First-principles data

Compound; Space group; Case; Theory; Static dielectric constant ε0; experiment
rhombohedral LaNa2O6I; R-3; -; DFT (r2SCAN); 15.2; -
monoclinic AgCu3Ba2O4; C2/m; uniaxially strained by +2% along [010]; DFT (r2SCAN); 16.0; -
tetragonal CuKCl2; I-42d; under biaxial strain of +0.75% in the (001) plane; r2SCAN+D4; 8.7; -
wolframite-type InVO4; P2/c; +1.5% biaxial strain in the (100) plane; DFT (r2SCAN); 30.0; -
triclinic InTlBr2Cl; P1; -; DFT (r2SCAN); 15.7; -
tetragonal Zr2HfSiO8; I-42m; at a pressure of 20 GPa; DFT (r2SCAN); 18.5; -
Ba3Sc2Cu2O5S2; I4/mmm; -0.75% uniaxial strain along [001]; r2SCAN+D3(BJ)-ATM; 20.9; -
orthorhombic SrN6; Fddd; -; DFT (PBEsol); 6.5; static permittivity = 8.3